DFT results

GeSi5 (P2/m, no. 10), under an applied pressure of 1 GPa by GFN1-xTB (tight binding) (remark: without LO-TO splitting) → highest Γ-point phonon frequency 455 cm-1
HfZr3O8 (I-42m), +1.5% biaxial strain in the (110) plane by PBE0 → calculated E_g (direct) 6.639 eV
ordered SnSe0.5S0.5, 2D form by LDA → calculated band gap E_g 0.94 eV
CrN (I4/mmm), +0.75% shear strain between [110] and [001] by r²SCAN (remark: doubtful) → N(E) within ~0.4 eV of E_F 0.102 states/eV per atom